Calculated properties

bare Si(100), with buckled dimers (p(2×2)), etch step CF4(g) → CF3 (on 1 Si) + F (on 1 Si) (CF4 breaking its C-F bond), 1.18 nm² cell by rev-vdW-DF2//r2SCAN+rVV10 (remark: not checked against measurements; a lower path may exist) => activation energy from the adsorbed state 1.04 eV, relative energy of the transition state, with the separated reactants as zero 0.88 eV, activation barrier in the reverse direction 3.56 eV, max_(i<j) (E_j − E_i) along the reaction path 1.04 eV
Ca2Hg (Pnma), r2SCAN structure, axes b < a < c by r2SCAN + spin-orbit coupling => areal ballistic conductance for transport normal to the (001) plane 0.180 ×10¹⁵ S/m², areal ballistic conductance for transport normal to the (100) plane 0.197 ×10¹⁵ S/m², areal ballistic conductance for transport normal to the (010) plane 0.382 ×10¹⁵ S/m², areal ballistic conductance for transport normal to the (110) plane 0.353 ×10¹⁵ S/m², areal ballistic conductance for transport normal to the (101) plane 0.199 ×10¹⁵ S/m², areal ballistic conductance for transport normal to the (011) plane 0.355 ×10¹⁵ S/m²
SrAu2Al2 (P4/nmm), r²SCAN geometry by r2SCAN + spin-orbit coupling + Boltzmann transport with a constant mean free path (remark: the same calculation in r2SCAN missed its lab check; the mean Hall coefficient's sign depends on the scattering that is assumed; so anisotropic that a polycrystal's value can lie far from the mean) => weak-field ordinary Hall coefficient at 295 K with the magnetic field along the a axis -0.096 ×10⁻¹⁰ m³/C, low-field ordinary R_H (295 K, H ∥ c) 0.507 ×10⁻¹⁰ m³/C, ordinary R_H at 295 K (low-field limit, directional average, negative if electron-like) 0.105 ×10⁻¹⁰ m³/C
the reaction HI* + F* → HF* + I* on Ru(0001) by harmonic transition-state theory on r2SCAN+rVV10//rev-vdW-DF2 (remark: the same calculation in rev-vdW-DF2 missed its lab check on barriers) => base-10 logarithm of the per-site reverse rate constant in s⁻¹ at 300 °C and unit coverages -1.3